## Mn2TeO6 (P42/mnm)
HSE06 results
maximum absolute local magnetic moment on Mn (atomic-sphere integration): 3.39 μB

## triclinic W$_6$Ti$_7$O$_{30}$ (#1)
HSE06 results
maximum absolute local magnetic moment on W (atomic-sphere integration): 0.77 μB

## monoclinic iron oxyfluoride (FeOF) (#4)
HSE06 results
maximum absolute local magnetic moment on Fe (atomic-sphere integration): 3.91 μB
lab value: FeOF (tetragonal, P42/mnm): ordered moment = 4.8 μB (for Fe, neutron diffraction)

## monoclinic CrLi$_4$SiO$_6$ (#5)
HSE06 results
maximum absolute local magnetic moment on Cr (atomic-sphere integration): 1.68 μB

## Na2NpTeO7 (Ama2)
HSE06 results
maximum absolute local magnetic moment on Np (atomic-sphere integration): 0.85 μB

## monoclinic Cu$_2$CeK$_3$Cl$_9$ (#12)
HSE06 results
maximum absolute local magnetic moment on Ce (atomic-sphere integration): 0.98 μB
maximum absolute local magnetic moment on Cu (atomic-sphere integration): 0.36 μB

## InVMo2O8 (P-3m1)
HSE06 results
maximum absolute local magnetic moment on V (atomic-sphere integration): 1.50 μB

## rhombohedral Fe$_4$NiMgO$_8$ (#160)
HSE06 results
maximum absolute local magnetic moment on Fe (atomic-sphere integration): 4.01 μB
maximum absolute local magnetic moment on Ni (atomic-sphere integration): 1.70 μB
maximum absolute local magnetic moment on O (atomic-sphere integration): 0.33 μB